1. the Si-terminated fluorite CoSi2(111) / 7 atomic planes of Ta-terminated rock-salt TaN(111) / Si-terminated fluorite CoSi2(111) junction, listed from the bottom up, matched at 9:13:9 surface cells, strained by up to 0.4%, each crystal's close-packed rows turned from the last one's by 14° then 14°, the two leads aligned: r2SCAN (remark: an idealized interface; a lower structure may exist) net Bader charge per unit area of the lower CoSi2 -5.1 e/nm², net Bader charge of the TaN normalised by interface area 10.3 e/nm², net Bader charge per unit area of the upper CoSi2 -5.2 e/nm²
2. gas-phase ligand exchange between GeCl4 and AlH3 to form GeHCl3 and AlH2Cl: PBE0-D3(BJ)//ωB97X-D3(BJ) (remark: not checked against measurements) enthalpy change from reactants to products at 298 K -103.6 kJ/mol
3. breaking of the Ge-O bond in a cluster model of SiGe oxide, Ge(OH)3-OSiH3, on reaction with NH3 in the aqueous phase, 3 extra explicit H2O, [etchant] = 1 M, associative pathway: r²SCAN-D4/SMD//B3LYP-D4 (remark: this method missed its lab check) Gibbs free energy barrier at 25 °C (largest rise from the reactants or any preceding minimum) 47.6 kJ/mol, log10 of the pseudo-first-order Eyring rate constant per bond in s⁻¹ at 25 °C and 1 mol/L etchant 4.5
4. gas-phase dissociative ionization e⁻ + Si(OH)2(OMe) → Si(OH)2⁺ + OCH3 + 2 e⁻: CCSD(T)//ωB97X-D3(BJ) (remark: not checked against measurements) thermodynamic threshold energy at 0 K 12.00 eV
5. the gas-phase dissociative electron attachment e⁻ + TeBr(NH2) → TeBr⁻ + NH2: B2GP-PLYP-D3(BJ)//ωB97X-D3(BJ) (remark: not checked against measurements) thermodynamic threshold energy at 0 K -0.03 eV
6. the reaction SiCl3CH3* → CH3* + SiCl3* on Si-terminated IrSi(011) (axes b < a < c): RPBE//rev-vdW-DF2 (remark: not checked against measurements) reaction energy E_rxn, non-interacting separate adsorbates -0.93 eV
7. amorphous In-Ga oxide (In:Ga = 3:1), In atom (bonded to 5 O; to 6 O without the defect; 2.59 Å from the defect) at an O vacancy holding one H (charge -1; as H on metal; the missing O was bonded to 3 In and 1 Ga; nearest metals Ga at 1.3 Å, In at 1.7 Å, In at 2.6 Å, In at 2.6 Å and In at 3.7 Å): r2SCAN (remark: such values missed their lab check, which had only other elements; a learned potential made the glass; metals trap two of the electrons, and in HSE06 such forms are almost never as stable as charge +1) QCC C_Q for In-115 -149 MHz, electric field gradient asymmetry parameter 0.85
8. zinc- and tungsten-codoped wurtzite AlN, with 6.25% and 2.08% of cation sites occupied, respectively, no applied stress, one SQS realization with cell contents Al44Zn3WN48: LDA (remark: the same calculation in r2SCAN+rVV10 missed its lab check) optical dielectric constant normal to the c-axis 4.75, ε∞,∥ 5.08
9. surface reaction SiHF2* → SiF2* + H* on the Ni-terminated δ-Ni2Si(100) surface (axes b < a < c): r²SCAN+rVV10//rev-vdW-DF2 (remark: not checked against measurements) reaction energy E_rxn, non-interacting separate adsorbates 0.37 eV
10. Y in place of Hf paired with a vacancy of O at the 180° domain wall on (010) in polar orthorhombic (Pca21) HfO2, with the tetragonal pattern reversed and the polar layers in register, which is locally Pbca, charge +1, defect at (0, 0, 0) and (0.25, -0.25, -0.25) of the non-polar parent's cell, 3-fold O site, one defect per 53 Å² of wall, wall moving with oxygen crossing the cation plane: PBEsol on r²SCAN+rVV10 geometries (remark: not checked against measurements) domain-wall motion barrier without the defect, for the same wall area 0.806 eV
11. amorphous InGaZnO4 with a low mass density of 5.53 g cm⁻³, Ga atom (bonded to 5 O; 3.78 Å from the defect) at interstitial H (charge -1; as H on metal; nearest metals Ga at 1.6 Å, Zn at 2.0 Å, Ga at 2.6 Å, Zn at 3.1 Å and In at 3.2 Å): r2SCAN (remark: not checked against measurements; a learned potential made the glass; usually not the lowest form at this charge; without the cell's charged background, about 0.2 eV higher per unit of positive charge; with the core hole its sign may differ) Ga 1s binding energy shift in the initial-state approximation, relative to the Ga mean in the pristine film -0.40 eV, initial-state Ga 1s core-level binding energy shift relative to the same atom in the defect-free structure -0.25 eV
12. an isolated pair of neutral Al and Y atoms, lowest electronic state found: scalar-relativistic r²SCAN energy gap between the two lowest electronic configurations found at 2 Å 0.18 eV, energy gap between the two lowest electronic configurations found at 2.4 Å 0.03 eV